Calculated properties

amorphous SiO2 surface bearing 4.1 OH groups per nm², reaction O-H* + SiMe3(NC4H8) → O-SiMe2(NC4H8)* + CH4 (first ligand exchange), lateral cell area of 1.45 nm² by transition-state theory on rev-vdW-DF2//r²SCAN+rVV10 (remark: r2SCAN+rVV10 missed its lab check on barriers; a barrierless path may exist; one patch of a glass that a learned potential made; the reference surface relaxed to a lower form) => log10 of the rate constant of crossing the barrier in s⁻¹ (from the adsorbed state, 100 °C) -6.8, log10 of the rate constant of crossing the barrier in s⁻¹ (from the adsorbed state, 200 °C) -2.8, log10 of the rate constant of crossing the barrier in s⁻¹ (from the adsorbed state, 300 °C) -0.1, log10 of the rate constant of crossing the barrier in s⁻¹ (from the adsorbed state, 400 °C) 1.7
clean Si(001)-2×1, strained by +1.5% in its plane, reaction Si2H6(g) → SiH3* + SiH3* (dissociative adsorption; the two halves go to the two atoms of one dimer) at whichever two nearby dimer atoms give the lowest path (bare Si and bare Si), 2.44 nm² cell by transition-state theory on rev-vdW-DF2//r²SCAN+rVV10 (remark: r2SCAN+rVV10 missed its lab check on barriers; a lower path may exist) => log10 of the rate constant of crossing the barrier in s⁻¹ (from the adsorbed state, 800 °C) 10.0, log10 of the rate constant of crossing the barrier in s⁻¹ (from the adsorbed state, 1000 °C) 10.4
β-Si3N4(0001) with 6.0 NH2 and 6.0 NH per nm², etch step (*N)2(*NH)Ge(NH2) + HF(g) + H2O(g) → (*N)2(*NH)GeF + H2O(g) + NH3(g) (HF replacing NH2, with H2O as the proton's relay; Ge in place of the reacting Si atom), 1.50 nm² cell by transition-state theory on HSE06-D3(BJ)//r²SCAN+rVV10 with a ωB97M-V cluster correction (remark: r2SCAN+rVV10 missed its lab check on barriers) => log10 of the rate constant of crossing the barrier in s⁻¹ (from the adsorbed state, 25 °C) -2.0, log10 of the rate constant of crossing the barrier in s⁻¹ (from the adsorbed state, 250 °C) 4.1, log10 of the rate constant of crossing the barrier in s⁻¹ (from the adsorbed state, 600 °C) 7.3
Cl-terminated Si0.5Ge0.5(100)-(2×1) surface with one Cl per dimer atom, etch step (*Ge)GeCl3 + *Ge-Cl → *Ge + *Ge + GeCl4(g) (GeCl4 leaving, with a neighbour's Cl; once the site has reacted with 2 Cl2), initial first coordination shell of one Ge: Cl at 2.24 Å and Si at 2.38, 2.38, 2.43 Å, in-plane cell area 1.22 nm² by transition-state theory on HSE06-D3(BJ)//r²SCAN+rVV10 (remark: r2SCAN+rVV10 missed its lab check on barriers; a lower path may exist; includes the strain of a crowded layer; one random arrangement of the alloy) => log10 of the rate constant of crossing the barrier in s⁻¹ (from an intermediate, 25 °C) 1.5, log10 of the rate constant of crossing the barrier in s⁻¹ (from an intermediate, 250 °C) 6.3, log10 of the rate constant of crossing the barrier in s⁻¹ (from an intermediate, 600 °C) 8.9
hydroxylated alpha-Al2O3 (0001) surface with 15.3 bridging OH groups per square nanometre, reaction O-AlMe2* + O3 → O-AlMe(OOOMe)* (oxidant's insertion; following O-H* + AlMe3 → O-AlMe2* + CH4; the grafted Al is bonded to one O and one OH of the surface), lateral cell area of 1.37 nm² by transition-state theory on RPBE//r²SCAN+rVV10 (remark: not checked against measurements; a barrierless path may exist; a lower path may exist; a spin crossing wasn't calculated; its electronic state is in doubt; one determinant describes ozone poorly; the surface has already gained unpaired spins) => log10 of the rate constant of crossing the barrier in s⁻¹ (from the adsorbed state, 100 °C) 8.6, log10 of the rate constant of crossing the barrier in s⁻¹ (from the adsorbed state, 200 °C) 9.3, log10 of the rate constant of crossing the barrier in s⁻¹ (from the adsorbed state, 300 °C) 9.8, log10 of the rate constant of crossing the barrier in s⁻¹ (from the adsorbed state, 400 °C) 10.1
Ag(111) with 0.9 Cl/nm² on the terrace, etch step *AgCl + *Cl → AgCl2(g) (the Ag is an adatom, and takes Cl from the terrace), A = 1.15 nm² per surface cell by transition-state theory on r²SCAN+rVV10 (remark: not checked against measurements; the products lie above the transition state; the saddle may be that of another motion) => log10 of the rate constant of crossing the barrier in s⁻¹ (25 °C) 11.4, log10 of the rate constant of crossing the barrier in s⁻¹ (250 °C) 11.9, log10 of the rate constant of crossing the barrier in s⁻¹ (600 °C) 12.1
otherwise clean silicon (001)-(2×1) surface, reaction Cl* + H* → HCl(g) (recombinative desorption) at neighbouring atoms of two dimers in one row (Si-Cl and C-H), lateral cell area of 2.36 nm² by transition-state theory on r²SCAN+rVV10 (remark: this method missed its lab check on barriers; a higher saddle may lie on the way; a state with two lone dangling bonds may have a lower, spin-polarized form; other bonds change too; the products lie above the transition state; the surface rearranged as it relaxed) => log10 of the rate constant of crossing the barrier in s⁻¹ (400 °C) -4.4, log10 of the rate constant of crossing the barrier in s⁻¹ (600 °C) -0.1, log10 of the rate constant of crossing the barrier in s⁻¹ (800 °C) 2.5, log10 of the rate constant of crossing the barrier in s⁻¹ (1000 °C) 4.4
Al0.25Ga0.75N(0001) with H background coverage around the reaction site, reaction Mg(C5H5)2(g) + NH2* → NH(MgC5H5)* + C5H6(g) (exchange with a surface group; the two bonds swap partners) at a surface Ga atom, H adatoms at 0.75 per surface atom, one of them on an adjacent Ga, 1.04 nm² cell by transition-state theory on rev-vdW-DF2//r²SCAN+rVV10 (remark: not checked against measurements; a higher saddle may lie on the way; one random arrangement of the alloy; the saddle covers only a later part of the step; the surface rearranged as it relaxed) => log10 of the rate constant of crossing the barrier in s⁻¹ (from the start of the path, 700 °C) 4.3, log10 of the rate constant of crossing the barrier in s⁻¹ (from the start of the path, 900 °C) 6.0, log10 of the rate constant of crossing the barrier in s⁻¹ (from the start of the path, 1100 °C) 7.1